Computed values

Within CHGNet 0.3.0 (machine-learned potential), a sheet of NbSn3S8 (-0.5% biaxial strain in its plane) is found to have a strain-induced change in total energy of 0.273 meV per atom and an avg. in-plane σ_2D (tension > 0) of -0.251 N/m.

CuBiSe2 (P3m1) was studied in HSE06, where its computed bandgap energy equals 0.0 eV.

Within MACE-MPA-0 (machine-learned potential), tetragonal Fe-Mn-Cd-Pb compound FeMnCdPb (P4mm) (remark: doubtful: it relaxed to a cell whose proportions differ from the given one's by over 8%) is found to have a mean atomic volume of 19 Å³/atom.

Within PBEsol, cubic yttrium dialuminide (Fd-3m) is found to have a lowest optical-branch frequency at the BZ center (negative for an imaginary mode) of 159.1 cm^-1.

Within PBE, TmNdMn5Sn (Cmcm) is found to have an a of 4.032 Å, a cell length b of 16.04 Å and a lattice parameter c of 9.244 Å.

tetragonal TiSnPbSrO6 (I-4) was studied in LDA, where its m_e* equals 0.62 m_0.

Within WC, rhombohedral ordered Cd0.4Zn0.6S (R3m) is found to have a m_e* of 0.15 m_0.

W3Mo2 (Fmmm) (-2.4% biaxial strain in the (100) plane) was studied in PBEsol, where its density of states within about 0.2 eV of the Fermi energy equals 0.511 states/eV per atom, its strain-induced change in total energy equals 34.90 meV per atom and its mean in-plane stress σ_∥ (positive = tensile) equals -14.75 GPa.